First-principles data

RPBE on rescaled rev-vdW-DF2 geometries run on single Ag_Si substitutional defect in the first atomic layer of tetragonal MoSi2(110) with mixed Mo/Si termination (remark: the same calculation in rev-vdW-DF2 missed its lab check on pure metals; reference state: run without spin, though it may be magnetic) finished: energy change on moving the impurity to this site from an equivalent site 4.5 Å below the surface = -2.53 eV
RPBE on r²SCAN geometries run on cubic titanium mononitride in Fm-3m, Co on Ti's site at the coherent twin boundary through the cations on (111) (remark: not checked against measurements) finished: segregation energy at the site closest to the fault plane (negative = bound) = 0.329 eV, E_seg at the most stable site near the fault, negative for binding = 0.024 eV
r²SCAN (VASP) run on Ag in Fm-3m, Ag vacancy at the coherent twin boundary on (111) (remark: not checked against measurements) finished: segregation energy at the site closest to the fault plane (negative = bound) = -0.001 eV
RPBE on r²SCAN geometries run on IrAl in Pm-3m, Mn on Al's site at the antiphase boundary on (110), with a shift of 1/2[1-11], after sliding sideways from the ideal structure (remark: not checked against measurements) finished: segregation energy at the site closest to the fault plane (negative = bound) = 0.301 eV, E_seg at the most stable site near the fault, negative for binding = 0.187 eV
PBEsol on rescaled r²SCAN geometries (VASP) run on cubic scandium trialuminide in Pm-3m, Si on Sc's site at the coherent twin boundary on (111), reflection twin (remark: not checked against measurements; the reference site may not be converged) finished: segregation energy at the site closest to the fault plane (negative = bound) = -0.152 eV
rev-vdW-DF2 run on one zirconium atom incorporated on the iridium sublattice of IrSi at 0.8 Å below the silicon-terminated (011) face, c > a > b cell setting (remark: this method missed its lab check on pure metals; reference state: a whole plane shifted sideways, so it may depend on the slab's size) finished: energy change on moving the impurity to this site from an equivalent site 3.5 Å below the surface = -0.06 eV
RPBE on rescaled rev-vdW-DF2 geometries run on iridium replacing one silicon atom in the topmost atomic plane of the cobalt/silicon-terminated (100) surface of CoSi (remark: the same calculation in rev-vdW-DF2 missed its lab check on pure metals) finished: energy change on moving the impurity to this site from an equivalent site 4.4 Å below the surface = -0.57 eV
RPBE on r²SCAN geometries run on cubic iridium in Fm-3m, Al on Ir's site at the coherent twin boundary on (111) (remark: not checked against measurements; the reference site may not be converged) finished: segregation energy to the near-fault site favored by r2SCAN, though not by this method, with negative values indicating binding = -0.109 eV
r²SCAN (VASP) run on hexagonal silicon carbide in P6_3mc, Te on Si's site at the triple Shockley stacking fault (5,3) on (0001), 4H polytype, Zhdanov symbol read towards the Si-terminated face, charge state q = 0 (remark: not checked against measurements) finished: segregation energy E_seg from a cubic site in the bulk to the site nearest the stacking-fault plane (negative values indicate attraction) = -0.297 eV, segregation energy at the most favorable site near the fault (relative to the bulk cubic site, negative if bound) = -0.384 eV
r²SCAN (VASP) run on cubic gold in Fm-3m, interstitial N at the coherent twin boundary on (111) (remark: not checked against measurements) finished: segregation energy for the most stable site in the planar fault, with negative values meaning binding = -0.073 eV
DFT (r2SCAN) run on HfN in Fm-3m, Al on Hf's site at the coherent twin boundary through the cations on (111) (remark: not checked against measurements) finished: segregation energy at the site closest to the fault plane (negative = bound) = 1.666 eV, E_seg at the most stable site near the fault, negative for binding = -0.134 eV, change in fault energy per 1% of sites, estimated for a dilute random solid solution = 20.7 mJ/m²
DFT (r2SCAN) run on cubic zinc(II) sulfide in F-43m, As on S's site at the intrinsic stacking fault on (111), defect charge of -1 (remark: not checked against measurements) finished: dopant segregation energy at the site closest to the fault plane, taken from the side of the polar fault with the lower dopant energy, negative values meaning segregation is favored = 0.023 eV, dopant segregation energy at the most favorable site near the fault, taken from the side of the polar fault with the lower dopant energy, negative values meaning segregation is favored = 0.004 eV
r²SCAN (VASP) run on hexagonal cadmium selenide in P6_3mc, Ca on Cd's site at the I2 stacking fault on (0001), defect charge of 0 (remark: not checked against measurements) finished: segregation energy at the site closest to the fault plane (negative = bound) = 0.035 eV, E_seg at the most stable site near the fault, negative for binding = 0.016 eV, change in the fault energy per 1% of sites (of the Cd sites, estimated for a dilute random solution) = 0.8 mJ/m²
PBEsol on r²SCAN geometries run on Ti in P63/mmc, Be on Ti's site at the top of the slip by 1/3[-12-10] on (10-10) (remark: not checked against measurements) finished: segregation energy at the site closest to the fault plane (negative = bound) = 0.383 eV, E_seg at the most stable site near the fault, negative for binding = -0.123 eV
rev-vdW-DF2 run on Sn_Al in NiAl(100) (Al-terminated, top-plane site) (remark: this method missed its lab check on pure metals) finished: energy change on moving the impurity to this site from an equivalent site 5.7 Å below the surface = -1.88 eV
RPBE on r²SCAN geometries run on cubic platinum in Fm-3m, Se on Pt's site at the intrinsic stacking fault on (111) (remark: not checked against measurements; a lower structure may be missing) finished: segregation energy at the site closest to the fault plane (negative = bound) = -0.219 eV